With DFT (LDA), we obtain for Zr6WPt [#139] a near-Fermi-level density of states (DOS, window half-width ≈ 0.2 eV) of 1.163 states/eV per atom. Calculations on AgSc4Zr [#123] with rMS-RPBEl yield a near-Fermi-level density of states (DOS, window half-width ≈ 0.2 eV) of 1.387 states/eV per atom. With DFT-PBEsol, we obtain for NiAs-type AlAs [P63/mmc] a near-Fermi-level density of states (DOS, window half-width ≈ 0.2 eV) of 0.213 states/eV per atom, a mean Fermi velocity ⟨vF⟩ of 6.379 10⁵ m/s and an energy difference ΔE with respect to the zincblende phase of 172.4 meV per atom. Calculations on ZrSi2 [Cmmm] with WC yield a near-Fermi-level density of states (DOS, window half-width ≈ 0.2 eV) of 0.323 states/eV per atom and an energy per atom referenced to the Cmcm structure of 101.0 meV per atom. With MS-PBEl, we obtain for Ru2RhAl3 [#123] a near-Fermi-level density of states (DOS, window half-width ≈ 0.2 eV) of 0.585 states/eV per atom. With rSCAN, we obtain for TiV2Cr [#123] a near-Fermi-level density of states (DOS, window half-width ≈ 0.2 eV) of 1.494 states/eV per atom and a mean Fermi velocity ⟨vF⟩ of 2.919 10⁵ m/s. Calculations on BaAgSn3 [I4mm] with TM yield a near-Fermi-level density of states (DOS, window half-width ≈ 0.2 eV) of 0.252 states/eV per atom. Calculations on LaZnGa [#46] with vdW-DF2 yield a near-Fermi-level density of states (DOS, window half-width ≈ 0.2 eV) of 0.504 states/eV per atom. Calculations on In2Ga2N3Sb [#160] (at 16 gigapascals) with DFT-PBEsol (remark: doubtful) yield a near-Fermi-level density of states (DOS, window half-width ≈ 0.2 eV) of 0.288 states/eV per atom. Calculations on Ti4C3 [I4/mmm] with DFT-r2SCAN yield a near-Fermi-level density of states (DOS, window half-width ≈ 0.2 eV) of 0.359 states/eV per atom. With DFT-r2SCAN, we obtain for CuAl2-type In2Cu [#140] a near-Fermi-level density of states (DOS, window half-width ≈ 0.2 eV) of 0.371 states/eV per atom. Calculations on Hf3MoC4 [#221] with DFT-HSE06 yield a near-Fermi-level density of states (DOS, window half-width ≈ 0.2 eV) of 0.238 states/eV per atom. Calculations on MgNbCu4 [F-43m] (on the lattice of MgZrCu4) with DFT (LDA) yield a near-Fermi-level density of states (DOS, window half-width ≈ 0.2 eV) of 0.879 states/eV per atom. With optB88-vdW, we obtain for Hf4N2AsTe [#187] a near-Fermi-level density of states (DOS, window half-width ≈ 0.2 eV) of 0.387 states/eV per atom. With DFT-PBEsol, we obtain for TaVWRu [P4mm] a near-Fermi-level density of states (DOS, window half-width ≈ 0.2 eV) of 0.521 states/eV per atom, a mean Fermi velocity ⟨vF⟩ of 3.335 10⁵ m/s, a G_VRH of 108.0 GPa, a Young's modulus E in the Hill approximation of 285.6 GPa, a C11 of 448.0 GPa and a C12 of 181.0 GPa. Calculations on Ta5Pt [#12] ((100)-plane biaxial strain: +1.5%, cell clamped out of plane) with AM05 yield a near-Fermi-level density of states (DOS, window half-width ≈ 0.2 eV) of 0.696 states/eV per atom. Calculations on HfAuCoZn [#216] with DFT-HSE06 (remark: not the ground state) yield a near-Fermi-level density of states (DOS, window half-width ≈ 0.2 eV) of 0.193 states/eV per atom, a spin polarisation of the electronic states near the Fermi level of 56.86 %, a G_VRH of 53.27 GPa, a Young's modulus E in the Hill approximation of 142.0 GPa, a C11 of 173.6 GPa and a C12 of 125.2 GPa. Calculations on MnMoAl [P4/nmm] with DFT-r2SCAN yield a near-Fermi-level density of states (DOS, window half-width ≈ 0.2 eV) of 0.793 states/eV per atom, a G_VRH of 98.79 GPa, a Young's modulus E in the Hill approximation of 253.8 GPa, a C11 of 325.1 GPa, a C12 of 91.73 GPa and a C13 of 163.8 GPa. With r2SCAN+rVV10, we obtain for NbRhCu4 [#216] a near-Fermi-level density of states (DOS, window half-width ≈ 0.2 eV) of 0.292 states/eV per atom. With DFT-HSE06, we obtain for Ti2PdAg [#225] a near-Fermi-level density of states (DOS, window half-width ≈ 0.2 eV) of 0.407 states/eV per atom, a spin polarisation of the electronic states near the Fermi level of -24.60 % and a highest spin magnetic moment among all atomic sites of 1.157 μ_B. Calculations on iron monosulfide (FeS) [#194] with BLYP yield a near-Fermi-level density of states (DOS, window half-width ≈ 0.2 eV) of 1.267 states/eV per atom. Calculations on Hf2NiGa3 [R-3m] with DFT-r2SCAN yield a near-Fermi-level density of states (DOS, window half-width ≈ 0.2 eV) of 0.670 states/eV per atom. With DFT (LDA), we obtain for Ti2HfBi [P4/mmm] (on the lattice of Ti2TaBi) a near-Fermi-level density of states (DOS, window half-width ≈ 0.2 eV) of 1.049 states/eV per atom and a mean Fermi velocity ⟨vF⟩ of 2.417 10⁵ m/s. Calculations on AlB3P2Bi2 [#35] with DFT (LDA) yield a near-Fermi-level density of states (DOS, window half-width ≈ 0.2 eV) of 0.297 states/eV per atom. Calculations on VTe2 [P-3m1] with DFT-PBEsol yield a near-Fermi-level density of states (DOS, window half-width ≈ 0.2 eV) of 0.899 states/eV per atom, a mean Fermi velocity ⟨vF⟩ of 1.864 10⁵ m/s, a spin polarisation of the electronic states near the Fermi level of 69.29 % and a highest spin magnetic moment among all atomic sites of 1.303 μ_B. Calculations on IrCuIn4 [P4/mmm] with DFT-PBEsol yield a near-Fermi-level density of states (DOS, window half-width ≈ 0.2 eV) of 0.473 states/eV per atom, an intraband plasma frequency ωp (isotropic average) of 6.689 eV, a Drude plasma frequency for light polarized in the basal plane of 6.843 eV, a ħω_p,c of 6.368 eV, a (ρλ)_avg over directions of 10.10 10⁻¹⁶ Ω m² and a (ρλ)_ab of 9.744 10⁻¹⁶ Ω m². Calculations on HfGa2 [#191] with WC yield a near-Fermi-level density of states (DOS, window half-width ≈ 0.2 eV) of 0.164 states/eV per atom and a mean Fermi velocity ⟨vF⟩ of 4.874 10⁵ m/s. With DFT (LDA), we obtain for AlTeS [#63] (at 4.5 gigapascals) a near-Fermi-level density of states (DOS, window half-width ≈ 0.2 eV) of 0.265 states/eV per atom. With DFT-PBEsol, we obtain for PtAl4 [#139] a near-Fermi-level density of states (DOS, window half-width ≈ 0.2 eV) of 0.344 states/eV per atom, a G_VRH of 58.80 GPa, a Young's modulus E in the Hill approximation of 150.0 GPa, a C11 of 212.4 GPa, a C12 of 49.11 GPa and a C13 of 62.58 GPa. Calculations on K2AgAuTe2 [#187] with optB88-vdW yield a near-Fermi-level density of states (DOS, window half-width ≈ 0.2 eV) of 0.036 states/eV per atom. With DFT-HSE06, we obtain for TaMoRu3Ag3 [#187] (fixed TaMoRu3Pt3 cell) a near-Fermi-level density of states (DOS, window half-width ≈ 0.2 eV) of 0.587 states/eV per atom. With HISS, we obtain for BaSrNb2O6 [#225] (at 10 gigapascals) a near-Fermi-level density of states (DOS, window half-width ≈ 0.2 eV) of 0.191 states/eV per atom.